Calculated properties

BaV2F6 (P-31m), neutral V vacancy, 27-atom cell, from the pure elements
functional: PBEsol
remark: not the ground state
defect formation enthalpy ΔH_f: -1.68 eV

AuCu6Sn5 (P-6m2), neutral Cu vacancy (site 2 of 3), 36-atom cell, from the pure elements
functional: r2SCAN+rVV10
defect formation enthalpy ΔH_f: 0.55 eV

Ba2Au4GaGe3 (P-4m2), neutral H interstitial, 30-atom cell, from the pure elements
functional: HSE06
remark: doubtful: it includes the strain energy of another functional's geometry
defect formation enthalpy ΔH_f: 0.21 eV

Mg2ZnO3 (Ama2, no. 40), neutral Zn vacancy defect, 24-atom supercell, referenced to the pure elements
functional: MACE-MPA-0 (machine-learned potential)
defect formation enthalpy ΔH_f: 4.43 eV

Ca3Pt6PdB2 (C2/m), neutral Pt vacancy (12-fold site), 36-atom cell, from the pure elements
functional: r2SCAN+SOC
remark: doubtful: it includes the strain energy of another functional's geometry
defect formation enthalpy ΔH_f: 2.35 eV

WTi2Si2C5 (R3m, no. 160), neutral Si antisite on the W site, 40-atom supercell, referenced to the pure elements
functional: HSE06
remark: doubtful: it includes the strain energy of another functional's geometry
defect formation enthalpy ΔH_f: -1.02 eV

W3MoSeTe7 (P3m1, no. 156), neutral W vacancy defect (site 2 of 3), 36-atom supercell, referenced to the pure elements
functional: r2SCAN+rVV10
defect formation enthalpy ΔH_f: 3.14 eV

Mo3VS5Se3 (P3m1, no. 156), neutral Mo vacancy defect (site 1 of 3), 36-atom supercell, referenced to the pure elements
functional: r2SCAN
remark: doubtful: it includes the strain energy of another functional's geometry
defect formation enthalpy ΔH_f: 5.97 eV

Ca2Ir3PdGe4 (P-4m2), neutral Pd-on-Ca antisite, 30-atom cell, from the pure elements
functional: optPBE-vdW
remark: doubtful: it includes the strain energy of another functional's geometry
defect formation enthalpy ΔH_f: 2.13 eV

Mg2PbF6 (P-31m, no. 162), neutral Mg interstitial, 27-atom supercell, referenced to the pure elements
functional: MS2
remark: doubtful: it includes the strain energy of another functional's geometry
defect formation enthalpy ΔH_f: 1.07 eV

Ta2Mo4C3 (C2/m, no. 12), neutral C vacancy defect (next to 2 Mo and 4 Ta), 27-atom supercell, referenced to the pure elements
functional: r2SCAN
defect formation enthalpy ΔH_f: 2.21 eV

SrLaCuTe3 (P-1, no. 2), neutral Cu antisite on the La site, 36-atom supercell, referenced to the pure elements
functional: r2SCAN
defect formation enthalpy ΔH_f: 5.93 eV

NpSbTe (P4/nmm, no. 129), neutral Te antisite on the Sb site, 24-atom supercell, referenced to the pure elements
functional: LDA
remark: doubtful: it includes the strain energy of another functional's geometry
defect formation enthalpy ΔH_f: -0.23 eV

Rh2NiAl4 (R-3m, no. 166), neutral Ni interstitial, 28-atom supercell, referenced to the pure elements
functional: HSE06
remark: doubtful: it includes the strain energy of another functional's geometry
defect formation enthalpy ΔH_f: -1.23 eV

Mn3Cu3Se8 (R-3m, no. 166), neutral Cu vacancy defect (6-fold site), 28-atom supercell, referenced to the pure elements
functional: r2SCAN+rVV10
remark: doubtful: it includes the strain energy of another functional's geometry
defect formation enthalpy ΔH_f: 1.40 eV

Sc2Mn2CSi2 (I4/mmm, no. 139), neutral C antisite on the Si site, 35-atom supercell, referenced to the pure elements
functional: PBEsol
defect formation enthalpy ΔH_f: 2.59 eV

Pt6Ge3Si (C2/m, no. 12), neutral Pt vacancy defect (next to 3 Ge, 4 Pt and 2 Si), 30-atom supercell, referenced to the pure elements
functional: BEEF-vdW
remark: doubtful: it includes the strain energy of another functional's geometry
defect formation enthalpy ΔH_f: 0.63 eV

Pd8As2P (P-1, no. 2), neutral Pd vacancy defect (11-fold site), 33-atom supercell, referenced to the pure elements
functional: PBEsol
defect formation enthalpy ΔH_f: 0.46 eV

MgIn9Ga2 (P4/mmm, no. 123), neutral In vacancy defect (site 3 of 4), 24-atom supercell, referenced to the pure elements
functional: r2SCAN
remark: doubtful: it includes the strain energy of another functional's geometry
defect formation enthalpy ΔH_f: 0.34 eV

CaZnIn (P31m, no. 157), neutral In vacancy defect (next to 6 Ca and 3 Zn), 27-atom supercell, referenced to the pure elements
functional: OFR2
remark: doubtful: it includes the strain energy of another functional's geometry
defect formation enthalpy ΔH_f: 0.83 eV

Mg4IrRhSn2 (P-6m2, no. 187), neutral Sn vacancy defect (next to 3 Rh), 32-atom supercell, referenced to the pure elements
functional: BEEF-vdW
remark: doubtful: it includes the strain energy of another functional's geometry
defect formation enthalpy ΔH_f: 2.36 eV

Ti10VSb5 (C2, no. 5), neutral vanadium antisite on the Sb site (next to 10 Ti), 32-atom supercell, referenced to the pure elements
functional: optB88-vdW
remark: doubtful: it includes the strain energy of another functional's geometry
defect formation enthalpy ΔH_f: 1.86 eV

SrZrPd2 (P4/mmm, no. 123), neutral Sr vacancy defect, 32-atom supercell, referenced to the pure elements
functional: r2SCAN
defect formation enthalpy ΔH_f: 0.88 eV

PdNb2S6 (C2/m, no. 12), neutral Pd interstitial, 27-atom supercell, referenced to the pure elements
functional: PET-OMat-S (machine-learned potential)
remark: doubtful: it includes the strain energy of another functional's geometry
defect formation enthalpy ΔH_f: -0.22 eV

Ta7NbN4 (P3m1), neutral Ta vacancy (site 6 of 7), 48-atom cell, from the pure elements
functional: r2SCAN
defect formation enthalpy ΔH_f: 2.27 eV

Sc3GaO6 (Cmc2_1, no. 36), neutral O vacancy defect (site 3 of 4), 40-atom supercell, referenced to the pure elements
functional: PBEsol
defect formation enthalpy ΔH_f: 6.25 eV

Ti2PBi (P6_3/mmc, no. 194), neutral P antisite on the Bi site, 32-atom supercell, referenced to the pure elements
functional: PBEsol
defect formation enthalpy ΔH_f: -1.03 eV

NbW2MoS8 (Imm2), neutral S vacancy (site 2 of 4), 24-atom cell, from the pure elements
functional: optB88-vdW
remark: doubtful: it includes the strain energy of another functional's geometry
defect formation enthalpy ΔH_f: 2.76 eV

Hf2RuSi2 (C2/m), neutral Hf vacancy (15-fold site), 30-atom cell, from the pure elements
functional: HSE06
remark: doubtful: it includes the strain energy of another functional's geometry
defect formation enthalpy ΔH_f: 4.41 eV

Cd5ZnSe5Te (P3, no. 143), neutral Cd vacancy defect (site 1 of 3), 36-atom supercell, referenced to the pure elements
functional: r2SCAN
defect formation enthalpy ΔH_f: 3.42 eV

MnAl2 (Fddd, no. 70), neutral C interstitial, 24-atom host supercell, Al-rich regime
functional: r2SCAN
remark: doubtful
defect formation enthalpy ΔH_f: 0.54 eV

Ge3SSeTe (Cm, no. 8), neutral S antisite on the Se site, 24-atom supercell, referenced to the pure elements
functional: LDA
defect formation enthalpy ΔH_f: -0.18 eV